{"formula": "a layer of atomic F on the Mo(110) surface", "case": "5.3 F atoms/nm²", "xc": "r²SCAN+rVV10 on rescaled rev-vdW-DF2 geometries", "remark": "the same calculation in rev-vdW-DF2 missed its lab check on pure metals", "mean adsorption energy per F atom (F taken from gaseous HF minus ½ H2, negative if exothermic) [eV]": -1.60}
{"formula": "freestanding (100) film of orthorhombic TiO2 (brookite, space group Pbca) with a thickness of 6 cation layers", "case": "planes indexed using lattice constants 9.2, 5.4, 5.1 Å, after adsorption of 1 HCl on each face of the 28 Å² cell", "xc": "LDA on r²SCAN+rVV10 geometries", "remark": "not checked against measurements; sensitive to the arrangement of H", "magnitude of the difference between its faces' vacuum levels [eV]": 0.01}
{"formula": "gaseous InMe2(NMe2)", "case": "name: (dimethylamido)dimethylindium", "xc": "ωB97M-V//ωB97X-D3(BJ)", "change in the cation's energy on relaxing from the neutral's geometry [eV]": -0.50}
{"formula": "perovskite CaTiO3:La,Al (4 La_Ca + 4 Al_Ti per 8 f.u.)", "case": "one quasi-random realization, no residual stress", "xc": "HSE06 on r²SCAN+rVV10 geometries", "remark": "not checked against measurements; the perovskite cell's tilts and polarity may come from its cation order", "energy relative to 0.5 perovskite CaTiO3 + 0.5 perovskite LaAlO3 [meV per formula unit]": 68.8}
{"formula": "Ti-substituted Pbca ZrO2 (antipolar orthorhombic), Ti/(all cations) = 6.25%", "case": "Zr30Ti2O64 SQS supercell, one configuration, matched to the polar phase's (111) plane at -3% biaxial strain, own lowest-energy orientation", "xc": "HSE06 on r²SCAN+rVV10 geometries", "remark": "not checked against measurements", "computed band gap (counting any defect levels) [eV]": 4.77}
{"formula": "4H-CSi", "case": "Fe_Si defect, hexagonal Si position in the 4H lattice, charge q = -1, 5 unpaired e⁻, free-carrier scattering omitted, defects at 1E20/cm3, directional avg.", "xc": "HSE06 (partly with r²SCAN force constants) + T-matrix and Boltzmann transport", "remark": "the same calculation in r2SCAN missed its lab check on dopants that give free carriers; leaves out scattering by the defect's spin or reorientation", "lattice thermal conductivity at 300 K (with only the defect's mass change) [W/(m K)]": 304}
{"formula": "gaseous SiFBr2I", "case": "name: dibromofluoroiodosilane", "xc": "ωB97M-V//ωB97X-D3(BJ)", "remark": "not checked against measurements", "adiabatic electron affinity [eV]": 1.32, "anion vertical detachment energy [eV]": 2.79}
{"formula": "wurtzite GaN with Zn on 8.33% of the cation sites and Zr on 8.33% of the cation sites", "case": "stress-free, one quasi-random Ga40Zn4Zr4N48 cell", "xc": "r²SCAN+rVV10", "mean Born effective charge of N (perpendicular to c) [e]": -2.71, "mean Born effective charge of N (along c) [e]": -2.88}
{"formula": "Zn in place of one Ir atom in the top plane of the Ir(100) surface", "xc": "RPBE on rescaled rev-vdW-DF2 geometries", "remark": "the same calculation in rev-vdW-DF2 missed its lab check on pure metals; the real surface reconstructs, unlike this one", "substitution energy (Zn taken from solid Zn, Ir returned to solid Ir) [eV]": -0.85, "segregation energy (from the like site 3.8 Å deep, negative if this site is favored) [eV]": -0.87}
{"formula": "gas-phase dissociative electron attachment e⁻ + Ru(OMe)3 → Ru(OMe)2 + OCH3⁻", "xc": "r²SCAN-D4//ωB97X-D3(BJ)", "remark": "not checked against measurements", "thermochemical threshold energy at 0 K [eV]": 1.50}
{"formula": "amorphous Rh20Si80 (a-Rh20Si80)", "case": "melt-and-quench structure, atoms held fixed", "xc": "LDA + Kubo-Greenwood on PBEsol geometries", "remark": "the same calculation in r2SCAN missed its lab check on glasses; such Si-rich glasses come out far too low; a learned potential made the glass", "residual resistivity [μΩ cm]": 265}
{"formula": "SiTi", "sg": "Pnma, #62", "case": "H_i defect, most stable position, H coordination: 4 Ti + 4 Si", "xc": "r2SCAN meta-GGA", "remark": "rough, from a coarse k-mesh", "relaxation volume [Å³]": 0.9}